Computed values

- hydroxylated α-cristobalite SiO2(101) (single silanols, 4.9 OH/nm²), band of the antisymmetric C-H stretch of CH3 bonded to N (the lower in wavenumber of 2 such; 7 modes per cell) at the reacting site after the step Mg-O-H* + Hf(NMe2)4 → Mg-O-Hf(NMe2)3* + HNMe2 (earlier: MgCp2 binds at O-H and loses Cp as CpH, then H2O replaces the grafted group's Cp with OH, releasing CpH), simulation cell of 1.6 nm²: DFT-PBEsol (remark: such values missed their lab check in r2SCAN+rVV10; the product may have lower forms) intensity-weighted band centre (harmonic) 2915 1/cm